First-principles data

## CNH2* ⟶ CNH* + H* at the Si-terminated (011) facet of RhSi (MnP structure type, lattice constants b < a < c)
harmonic transition-state theory on optB88-vdW//rev-vdW-DF2 results
remark: the same calculation in rev-vdW-DF2 missed its lab check on barriers
log10(k_1/s⁻¹), forward step, T = 200 °C: 3.6
log10(k_1/s⁻¹), forward step, T = 300 °C: 5.2
log10(k_1/s⁻¹), forward step, T = 400 °C: 6.3
common logarithm of the rate constant of the back reaction in s⁻¹ per site, at 300 °C and unit coverages: 3.6

## reaction AlH(CH3)2* → Al(CH3)2* + H* on Al-terminated θ-CuAl2(001) precovered with 6.8 CH3 per nm², 1.46 nm² cell
harmonic transition-state theory on optB88-vdW//rev-vdW-DF2 results
remark: the same calculation in rev-vdW-DF2 missed its lab check on clean surfaces' barriers; the surface itself rearranges; the layer rearranges into a higher form than its reference, and a lower one may exist; the barrier may be too high, as the path starts above the reactants' lowest state
log10(k_1/s⁻¹), forward step, T = 200 °C: 6.2
log10(k_1/s⁻¹), forward step, T = 300 °C: 7.4
log10(k_1/s⁻¹), forward step, T = 400 °C: 8.2
common logarithm of the rate constant of the back reaction in s⁻¹ per site, at 300 °C and unit coverages: 9.5

## SiH3SiHSiH3* → SiH3SiH* + SiH3* on Co/Si-terminated CoSi2(110)
harmonic transition-state theory on RPBE//rev-vdW-DF2 results
remark: an adsorbate has partly split; the barrier may be far too high, as the path may not begin at the reactant's lowest pose; no saddle, as the path falls straight to the products
log10(k_1/s⁻¹), forward step, T = 200 °C: 7.5
log10(k_1/s⁻¹), forward step, T = 300 °C: 8.6
log10(k_1/s⁻¹), forward step, T = 400 °C: 9.3

## bond scission of adsorbed CH3CH2OH that gives CH3CHOH* and H* on ruthenium (0001)
harmonic transition-state theory on rev-vdW-DF2 results
remark: this method missed its lab check on barriers
log10(k_1/s⁻¹), forward step, T = 200 °C: 6.9
log10(k_1/s⁻¹), forward step, T = 300 °C: 7.8
log10(k_1/s⁻¹), forward step, T = 400 °C: 8.5
common logarithm of the rate constant of the back reaction in s⁻¹ per site, at 300 °C and unit coverages: 5.8
log10 γ at 300 °C, γ = reaction probability per gas-surface collision: -1.6